First-principles data

Crystal	Space group	expt.	Method	Result
Ca2CuO3	Immm	-	r2SCAN meta-GGA	α_V/3 at 100 K 5.5 ×10⁻⁶ K⁻¹; α_V/3 at 200 K 10.6 ×10⁻⁶ K⁻¹; α_V/3 at room temperature 12.6 ×10⁻⁶ K⁻¹; α_V/3 at 400 K 13.5 ×10⁻⁶ K⁻¹; α_V/3 at 500 K 13.9 ×10⁻⁶ K⁻¹; α_V/3 at 700 K 14.4 ×10⁻⁶ K⁻¹
CaAl2Si2	P-3m1	-	r2SCAN meta-GGA	α_V/3 at 100 K 5.2 ×10⁻⁶ K⁻¹; α_V/3 at 200 K 9.3 ×10⁻⁶ K⁻¹; α_V/3 at room temperature 10.8 ×10⁻⁶ K⁻¹; α_V/3 at 400 K 11.3 ×10⁻⁶ K⁻¹; α_V/3 at 500 K 11.6 ×10⁻⁶ K⁻¹; α_V/3 at 700 K 11.9 ×10⁻⁶ K⁻¹
FeSi-type CrSi	-	linear thermal expansion coefficient 11.3 10⁻⁶/K (293 to 1043 K)	r2SCAN meta-GGA	α_V/3 at 100 K 3.6 ×10⁻⁶ K⁻¹; α_V/3 at 200 K 7.9 ×10⁻⁶ K⁻¹; α_V/3 at room temperature 9.4 ×10⁻⁶ K⁻¹; α_V/3 at 400 K 10.0 ×10⁻⁶ K⁻¹; α_V/3 at 500 K 10.3 ×10⁻⁶ K⁻¹; α_V/3 at 700 K 10.5 ×10⁻⁶ K⁻¹
NbMnSi	P-62m	-	r2SCAN meta-GGA	α_V/3 at 1000 K 8.9 ×10⁻⁶ K⁻¹; α_V/3 at 1300 K 9.0 ×10⁻⁶ K⁻¹